Simulation summary

formula, system, method, remark, quadrupole coupling C_Q of ⁶⁷Zn [MHz]
amorphous Ga-Zn oxide (Ga:Zn = 1:5), "Zn atom (bonded to 4 O; 3.68 Å from the defect) at an O vacancy holding one H (charge -1; as H on metal; the missing O was bonded to 1 Ga and 3 Zn; nearest metals Ga at 1.6 Å, Zn at 1.7 Å, Zn at 2.1 Å, Zn at 2.2 Å and Zn at 3.0 Å)", LAK on r2SCAN geometries, "such values missed their lab check; a learned potential made the glass; it may ionize in a larger cell; metals trap two of the electrons, and in HSE06 such forms are almost never as stable as charge +1", 16.9
amorphous Ga-Zn oxide (Ga:Zn = 1:1), "Zn atom (bonded to 4 O; 3.58 Å from the defect) at interstitial H (charge -1; as a hydroxyl; nearest metals Zn at 2.4 Å, Zn at 2.5 Å, Ga at 2.6 Å, Ga at 2.7 Å and Zn at 2.7 Å)", HSE06 on r2SCAN geometries, such values missed their lab check; a learned potential made the glass; metals trap two of the electrons; includes a lasting rearrangement of the glass, 26.9
amorphous Ga-Zn oxide (Ga:Zn = 1:2), "Zn atom (bonded to 4 O; 3.21 Å from the defect) at an O vacancy (charge 0; the missing O was bonded to 1 Ga and 3 Zn; nearest metals Zn at 1.7 Å, Zn at 1.8 Å, Zn at 1.9 Å, Ga at 3.0 Å and Zn at 3.2 Å)", LAK on r2SCAN geometries, such values missed their lab check; a learned potential made the glass; includes a lasting rearrangement of the glass, -32.6